Simulation summary

N12 run on AsIn2O8Ta [Cmmm] (remark: doubtful: it includes the strain energy of another functional's geometry) finished: enthalpy of formation = -1.8 eV per atom
PET-MAD-S 1.6 (machine-learned potential) run on AlIn2Mg2Rh [C2/m] finished: B0 = 84 GPa
hybrid DFT (HSE06) run on AsGa2InSb2 [P3m1], -3% (10-10) biaxial strain finished: strain energy = 17.68 meV per atom, mean in-plane stress (negative in compression) = -3.415 GPa
SCAN+rVV10 run on In2La5N2Sc [I4/mmm] finished: theoretical electronic band gap = 0.0 eV